When the neutral Fe vacancy (V_Fe) (next to 4 Fe, 6 Ni and 2 Pd) in Fe₆PdNi₅ in Cmmm, orthorhombic (36-atom cell) is calculated with PBEsol (remark: doubtful), the net spin moment of the cell is 55.22 μB.

We ran r2SCAN on a P dopant on an O site (P_O) in spinel ZnGa₂O₄ (1 in 16) and found that its substitution energy is 6.84 eV.

We ran PBEsol on the neutral Cu vacancy (V_Cu) (16-fold site) in UCu₅ in F4̄3m, cubic (24-atom cell) and found that its mean outward shift of the defect site's first shell of neighbours is 0.003 Å and its largest shift of a host atom is 0.061 Å.

We ran HSE06 on a (101)-oriented film of PtSi (about 8 Å thick, with Co for the outermost Pt) and found that its computed band gap is 0.00 eV.